Calculated properties

1. sinoite (disilicon dinitride oxide), H_i-F_O associate, charge -1, spin 1/2, about Cs symmetry, nucleus: N with 3 Si at 1.71 to 1.81 Å, 1.81 Å from the atom with the most spin, mean of 2 alike: DFT-HSE06 (remark: this charge is never the stable one) isotropic part of the nitrogen-14 hyperfine tensor 5.24 MHz, dipolar hyperfine coupling T of ¹⁴N (A∥ = A_iso + 2T) 1.11 MHz, ¹⁴N nuclear quadrupole coupling constant -2.35 MHz, η_EFG 0.17, ∫(ρ↑ − ρ↓) dV over the atom's Voronoi cell 0.027 electrons, PAW-sphere s spin population of the atom 0.002 electrons
2. two-atom system of uncharged S and Fe in free space, ΔE = E_pair − ΣE_atom, lowest electronic state identified: scalar-relativistic Hartree-Fock (remark: not checked against measurements) V(r = 1.1 Å) 41.28 eV, V(r = 1.2 Å) 27.42 eV, V(r = 1.3 Å) 17.93 eV, V(r = 1.4 Å) 11.34 eV, V(r = 1.5 Å) 6.874 eV, V(r = 1.6 Å) 3.871 eV
3. cubic gallium arsenide [F-43m, cubic], with an isotropic external pressure maintained at 4 GPa: DFT-PBEsol length of lattice vector a 5.566 Å; vs expt.: GaAs (zincblende, F-43m) at ambient pressure: a = 5.65 Å (298 K)
4. sublimation Ga2(hmds)2(Me)2(NH2)2(s) → Ga2(hmds)2(Me)2(NH2)2(g), crystalline molecular solid, P21/c symmetry, primitive-cell Z = 2: r2SCAN-D4//rev-vdW-DF2 (remark: the same calculation in rev-vdW-DF2 missed its lab check on differences between like compounds) static sublimation energy without vibrational contributions 142.3 kJ/mol, estimated sublimation enthalpy ΔH_sub at 298 K (static ΔE_sub − 2RT) 137.4 kJ/mol, D4 vdW part of the vibrationless sublimation energy 99.7 kJ/mol